crystal, space group, system, functional, remark, result
Cu₂Al₃, "P-3m1, #164", "free-standing (10-10) nanofilm (thickness 0.78 nm), conduction along [0001] at 300 K, 7 layers of atoms, each face ending in aluminum", RPBE on rescaled r2SCAN geometries, not checked against measurements, ballistic conductance normalised to width 5.09 G₀/nm; ballistic conductance normalised to cross-sectional area 0.496 ×10¹⁵ S/m²; specific ballistic conductance (G/A) divided by its bulk value 0.807; ratio of electrical conductivity to that of the bulk for a common constant relaxation time 0.568
*CH₃OH → *CH₂OH + *H on Mo(110) predosed with chlorine to 5.3 atoms nm⁻², -, lateral cell area: 1.12 nm², RPBE//rev-vdW-DF2, "the layer rearranges into a higher form than its reference, and a lower one may exist; the barrier may be too high, as the path starts above the reactants' lowest state", "Ea of the reverse step, with the products adsorbed apart as the reference 0.88 eV"
aqueous-phase ligand substitution [Ge(H₂O)₄]²⁺ + C₆H₄O₂²⁻ → [Ge(C₆H₄O₂)(H₂O)] + 3 H₂O, -, "ligand, in any protonation state: catecholate", LC-ωPBE-D3(BJ)/SMD//B3LYP-D4 with no outer waters, the same calculation in ωB97M-V/SMD missed its lab check; the method's mean absolute error on like measurements is 10.4 log units, log₁₀ K_bind (25 °C) 54.8
"gallium zinc oxide (amorphous, 2 Ga per 1 Zn)", -, "Zn atom (bonded to 4 O; 3.64 Å from the defect) at an O vacancy holding one H (charge -1; as H on metal; the missing O was bonded to 3 Ga; nearest metals Ga at 1.6 Å, Ga at 1.7 Å, Ga at 2.2 Å, Zn at 3.3 Å and Ga at 3.5 Å)", r²SCAN, such values missed their lab check; a learned potential made the glass; metals trap two of the electrons, ⁶⁷Zn quadrupolar coupling constant C_Q -15.6 MHz; quadrupole asymmetry parameter η 0.36
bond-breaking step that turns adsorbed CH₃CCH into adsorbed CH₂CCH plus hydrogen adatom on Co/Si-terminated CoSi₂(110), -, -, harmonic transition-state theory on r2SCAN+rVV10//rev-vdW-DF2, the same calculation in rev-vdW-DF2 missed its lab check on barriers, "decadic logarithm of the forward rate coefficient in s⁻¹ at 200 °C 1.0; decadic logarithm of the forward rate coefficient in s⁻¹ at 300 °C 3.1; decadic logarithm of the forward rate coefficient in s⁻¹ at 400 °C 4.5; common logarithm of the rate constant of the back reaction in s⁻¹ per site, at 300 °C and unit coverages 7.7; log10 of the reactive sticking probability at 300 °C 0.0"
IrCl(CO)₃ on the (111) surface of iridium precovered with 5.8 CH₃ species per nm², -, lateral cell area: 1.03 nm², optB88-vdW//rev-vdW-DF2, the same calculation in rev-vdW-DF2 missed its lab check on clean surfaces; an adsorbed state may be short-lived, adsorbate binding energy (negative = attractive) -2.18 eV
"one Pb atom on free-standing monolayer 1T-HfSe2 with two Se vacancies, one in each face and as close as they can be", -, "where it lands, in a periodic sheet of 46 atoms", HSE06+rVV10 on r2SCAN+rVV10 geometries, the spin state depends on the k-mesh, ε_HOMO relative to E_vac on the atom's side -4.86 eV; energy of the lowest unoccupied state referenced to the atom-side vacuum level -4.56 eV
metathesis reaction SiH₂I₂ + In(CH₃)₃ → SiHI₂CH₃ + InH(CH₃)₂ in the gas phase, -, -, r2SCAN-D4//ωB97X-D3(BJ), not checked against measurements, reaction enthalpy ΔHr (298 K) -38.1 kJ mol⁻¹
"hydroxylated wurtzite ZnO(0001), with 5.6 bridging OH per nm²", -, "ordered monolayer of the silanetriol C6H8O3Si (O-H* + R-Si(OH)3 → O-Si(OH)2R* + H2O, R = phenyl), packing density 3.7 molecules/nm², 2 per supercell", r2SCAN+rVV10 on rev-vdW-DF2 geometries, "not checked against measurements; the polar slab has an unscreened field; the silanes aren't cross-linked; protons moved, so the layer isn't quite the equation's product; includes a rearrangement of the surface", reaction energy per molecule relative to the uncoated surface and gas-phase molecules (negative = favorable) -1.95 eV
monoclinic HfO2(001) between Ti3AlC(001) electrodes, -, Al atom (bonded to 1 O at 1.90 Å and 5 Ti at 2.76 to 3.14 Å; 2.7 Å from the defect's centre; in the electrode's outer plane) at a Ti vacancy (in the electrode's outer plane) in a stack, PBEsol ΔSCF on r2SCAN geometries, atoms' shifts narrowly missed their lab check; one small model of the interface; atoms move off their sites; the stack's own moments are left out; the frozen core made Al's shifts 12% off in test molecules, "ΔBE of Al 2p (reference: mean line inside the electrode, defect absent) 0.85 eV; initial-state (IS) core-level shift ΔEIS of Al 2p, with the mean binding energy inside the electrode of the defect-free system taken as zero 0.90 eV; ΔEB(Al 2p), final-state component, with zero at the mean line inside the electrode of the defect-free stack -0.05 eV"
amorphous InGaZnO₄ cooled from the melt at 270 K/ps, -, "In atom (neighbours O at 2.09, 2.11, 2.11, 2.14 and 2.21 Å; nearest metal Ga at 3.12 Å; 4.6 Å from the defect) at an O vacancy holding one H (charge 0; as H on metal; the missing O was bonded to 2 In and 1 Ga; nearest metals Ga at 1.9 Å, In at 2.3 Å, Zn at 2.7 Å, In at 2.7 Å and In at 3.6 Å)", LAK on r2SCAN geometries, not checked against measurements; a learned potential made the glass; it may ionize in a larger cell; the isotropic part lacks core polarization; this form is never the stable one in HSE06, isotropic hyperfine constant A_iso of ¹¹⁵In 99.0 MHz; principal value of A(¹¹⁵In) with the smallest magnitude 97.0 MHz; intermediate-magnitude principal value of the ¹¹⁵In hyperfine tensor 97.0 MHz; principal hyperfine parameter Aii of ¹¹⁵In (largest in magnitude) 103 MHz
a-ZrO₂-coated a-Al₂O₃, -, O atom (bonded to 1 H at 0.97 Å and 3 Zr at 2.18 to 2.31 Å; bonded to the added H; 4.0 Å into the amorphous ZrO2 from the interface) at interstitial H (charge +1; 4.1 Å into the amorphous ZrO2 from the interface) in a stack, r2SCAN ΔSCF on HSE06 geometries, atoms' shifts narrowly missed their lab check; one small model of the interface, "EB(O 1s, with defect) − EB(O 1s, same atom without defect) 2.37 eV"
"12.5 cat% Ce-doped t-ZrO₂ (P42/nmc) with dopants filling, one after another, neighboring cation layers normal to the polar-phase a axis", -, "no applied stress or strain, modeled with a Zr₂₈Ce₄O₆₄ cell", r²SCAN, not checked against measurements, orientationally averaged ε∞ 5.32
h-BN, P63/mmc, "N on B's site next to a vacancy of B, at the measured lattice, charge 0, spin 1/2, about Cs symmetry, nucleus: B with 3 N at 1.40 to 1.46 Å, 2.84 Å from the atom with the most spin", r2SCAN on HSE06 geometries, -, boron-11 quadrupole coupling constant (QCC) 3.75 MHz; site spin magnetisation (Voronoi-cell integration) -0.005 electrons
gaseous Mo(NCMe)2, -, name: bis(acetonitrile)molybdenum, PBE0-D3(BJ)//ωB97X-D3(BJ), not checked against measurements; the ion may have a lower form, EA_ad 1.18 eV
H diffusion along the Σ5 (310)[001] symmetric tilt grain boundary in fcc Au, -, -, r²SCAN, this method missed its lab check, "Arrhenius activation energy for diffusion along [001], including any point-defect formation term 0.13 eV; Arrhenius activation energy for diffusion along [1-30], including any point-defect formation term 0.25 eV; minimum activation energy over directions, referenced to bulk diffusion -0.04 eV; Qgb,min − Q_bulk + E_seg -0.42 eV"
zinc-blende indium phosphide, "F-43m, #216", "complex formed by oxygen substituting for phosphorus and oxygen substituting for phosphorus (O(P)–O(P)), in the q = 0 charge state", r²SCAN, "such values missed their lab check, which had only other elements; one k-point can split like atoms by about 0.3 eV", "P 2p ΔBE (initial state, defective minus perfect crystal, 2-atom average at 6.3 Å from the defect center) -0.03 eV"
"BBr₃ + SiHCl₃ → BBr₂SiCl₃ + HBr (silylation, gas phase)", -, -, r2SCAN-D4//ωB97X-D3(BJ), not checked against measurements, reaction enthalpy ΔHr (298 K) 73.1 kJ mol⁻¹
m-zirconia, -, "complex formed by gallium substituting for zirconium and germanium substituting for zirconium (Ga(Zr)–Ge(Zr)), charge 0, spin 1/2, about C1 symmetry, nucleus: Zr with 7 O at 2.02 to 2.37 Å, 2.37 Å from the atom with the most spin", DD-PBE0 on HSE06 geometries, "a lower, rearranged state exists; the isotropic part lacks core polarization", axial hyperfine parameter b of ⁹¹Zr (defined by A∥ = a + 2b) -2.25 MHz
cobalt aluminide (CoAl), "Pm-3m, #221", "uniaxial strain εzz, z ⊥ (111), εxx = εyy = εxy = 0", r²SCAN, "run without spin, though a magnetic state lies lower at the highest stress", elastic strain energy per atom under a tensile strain of 1.2% 1.9 meV per atom; elastic strain energy per atom under a tensile strain of 3% 11.8 meV per atom; elastic strain energy per atom under a tensile strain of 6% 43.8 meV per atom; elastic strain energy per atom under a tensile strain of 9% 90.9 meV per atom; elastic strain energy per atom under a tensile strain of 12% 149.0 meV per atom; elastic strain energy per atom under a tensile strain of 15% 214.9 meV per atom
AlI₃* dissociation into AlI₂* and I* on Al-terminated Al₃Ta(110) with 8.6 preadsorbed Cl atoms per nm², -, lateral cell area: 1.4 nm², optB88-vdW//rev-vdW-DF2, the same calculation in rev-vdW-DF2 missed its lab check on clean surfaces' barriers; the layer has a lower arrangement that the search missed; the surface itself rearranges; counts from the reactant's rearranged layer; may include a further rebuilding of the surface; it binds differently on the clean surface, "change in transition-state energy from the clean surface, with both energies relative to the gas 2.56 eV"
"Si(100)(2×1)-F, one F atop each dimer atom", -, "etch step (*Ge)(*Si)(*SiF)SiF + F(g) → Si-F-Si, with the radical bridging the two atoms whose bond has parted (F• breaking the Si-Si dimer bond; Ge in place of one of the site's Si neighbours), A = 1.18 nm² per surface cell", r2SCAN+rVV10, not checked against measurements; the product isn't quite the equation's, "product energy relative to the isolated reactants, at the most favourable site found -4.07 eV"
aqueous [VOF(OH)3]²⁻, -, "distorted square pyramidal, doublet", B3LYP-D4/C-PCM with no outer waters, -, bond length r(O-H) at the H bearing the most positive charge 0.968 angstrom; zero-point energy 114.8 kJ mol⁻¹; coordination number of V 5
"one scandium atom on an unsupported 1T-PtSe₂ monolayer with two selenium vacancies, one on each side, at the closest possible distance", -, -, rev-vdW-DF2 on r2SCAN+rVV10 geometries, not checked against measurements; may not be converged; a trap on the path costs more to leave; leaving the opening costs more, penetration barrier through the sheet from the landing site 0.26 eV
antipolar Pbca phase of ZrO₂ with Sr substituted on 6.25% of the cation sites and 3.12% of the O sites vacant for charge compensation, -, "epitaxially strained to the (001) plane of the polar phase at -2% biaxial strain, in its own lowest-energy orientation, single Zr₃₀Sr₂O₆₂ SQS", r²SCAN, not checked against measurements, shortest axis of the pseudocubic unit cell 4.977 angstrom; intermediate axis length of the pseudocubic unit cell 5.203 angstrom; pseudocubic long-axis length 5.299 angstrom
4H-silicon carbide, "P6₃mc, #186", "complex formed by a carbon interstitial and a carbon interstitial (Cᵢ–Cᵢ), 4H polytype, charge +1, Cs symmetry, local vibrational mode: the 2nd highest of 4, shared by the defect's C and C", PBEsol at r2SCAN's lattice, -, harmonic frequency ω 1317 1/cm
anatase titanium dioxide, "I4₁/amd, #141", "complex formed by fluorine substituting for oxygen and nitrogen substituting for oxygen (F(O)–N(O)), charge +1, spin 1/2, about Cs symmetry, nucleus: O with 3 Ti at 1.92 to 2.00 Å, 3.05 Å from the atom with the most spin, mean of 2 alike", DD-PBE0 on HSE06 geometries, this charge is never the stable one, ¹⁷O A_iso -2.20 MHz; ¹⁷O anisotropic HFCC A_aniso (A∥ = A_iso + 2A_aniso) -2.33 MHz; quadrupolar coupling constant χ of oxygen-17 1.16 MHz; site spin magnetisation (Voronoi-cell integration) 0.014 electrons
clean Ge(100)-p(2×2) surface with asymmetric dimers, -, "C atom (in C6H18N3Sn; bonded to 3 H and N; one of 6 alike) of reacted Sn(NMe2)4 (split into C6H18N3Sn (on Ge) and C2H6N (on Ge)), adsorbed at a surface density of 0.78 × 10¹⁴ per cm²", PBEsol ΔSCF on r2SCAN+rVV10 geometries, "its lab check passed, but had no case like this; other products may be lower", binding energy Eb of the carbon 1s level with respect to the vacuum level of the surface without adsorbates (calibrated to one measured line) 290.30 eV
"otherwise clean GaN(10-10), strained by +1.5% in its plane", -, "reaction H* + H* → H2(g) (recombinative desorption) at two bonded surface atoms (Ga-H and N-H), 1.35 nm² cell", RPBE//r2SCAN+rVV10, not checked against measurements, "ΔE_rxn (separated products) 1.55 eV; ΔE_rxn (adsorbed products, before desorption) 1.59 eV; E_des (product) -0.04 eV"
gaseous Te(NH2)(NEt2), -, name: amido(diethylamido)tellurium, binary-encounter-Bethe (BEB) theory on G0W0 levels//ωB97X-D3(BJ), not checked against measurements, total electron impact ionisation cross-section at 8 eV 0.0490 Å²; total electron impact ionisation cross-section at 10 eV 0.983 Å²; total electron impact ionisation cross-section at 12 eV 2.23 Å²; total electron impact ionisation cross-section at 15 eV 4.83 Å²; total electron impact ionisation cross-section at 20 eV 9.84 Å²; total electron impact ionisation cross-section at 30 eV 16.8 Å²
gaseous GeH3(NHMe), -, name: (methylamino)germane, binary-encounter-Bethe (BEB) theory on G0W0 levels//ωB97X-D3(BJ), not checked against measurements, total electron impact ionisation cross-section at 10 eV 0.110 Å²; total electron impact ionisation cross-section at 12 eV 0.396 Å²; total electron impact ionisation cross-section at 15 eV 1.59 Å²; total electron impact ionisation cross-section at 20 eV 4.05 Å²; total electron impact ionisation cross-section at 30 eV 7.49 Å²; total electron impact ionisation cross-section at 50 eV 10.0 Å²
amorphous 2:1:1 indium-gallium-zinc oxide, -, "O atom (of a hydroxyl; neighbours In at 2.08 Å (which has 6 O), In at 2.29 Å (6 O), In at 2.51 Å (7 O); H at 0.982 Å; 0.98 Å from the defect) at interstitial H (charge +1; as a hydroxyl; nearest metals Zn at 2.5 Å, In at 2.5 Å, Ga at 2.7 Å, In at 2.7 Å and In at 2.9 Å), 1 eV smearing, energy calibration from the experimental ZnO peak position", LAK with a full core hole on r2SCAN geometries, not checked against measurements; a learned potential made the glass; includes a lasting rearrangement of the glass, maximum cross-section σ_max of the 1st of 2 O K-edge absorption peaks 0.79 Mb; O K-edge XAS intensity at the top of peak 2 of 2 (as a cross section) 1.17 Mb